Task: estimate the r²SCAN result for tantalum trialuminide (TaAl3) (I4/mmm, no. 139) (D022 lattice held at a constant hydrostatic tension of 2 GPa and sheared along [010] on (001), other stresses relaxed, stress and strain counted from the hydrostatically loaded state).
Answer: strain normal to the shear plane at 1.4% shear strain 0.0 %, strain normal to the shear plane at 3.5% shear strain 0.1 %, strain normal to the shear plane at 7% shear strain 0.4 %, strain normal to the shear plane at 10.5% shear strain 1.0 %, strain normal to the shear plane at 14% shear strain 1.7 % and strain normal to the shear plane at 17.5% shear strain 2.5 %

Q: What does r²SCAN give for an ordered substitutional alloy with Mg occupying 1/8 of the In sites in indium phosphide (InP) (F-43m, no. 216) (electrically neutral F-43m cell of In7MgP8, shear loading along [11-2] on (111), fully relaxed apart from the imposed shear)?
A: The strain normal to the shear plane at 38.5% shear strain is -2.3 %, the strain normal to the shear plane at 40.2% shear strain is -2.4 % and the strain normal to the shear plane at 42% shear strain is -2.5 %.